Q: What does ωB97X-D3(BJ) give for gaseous SiH3Cl⁻ (doublet, anion of: chlorosilane) (remark: the ion is at best metastable)?
A: The widest H–Si–H angle is 107 deg.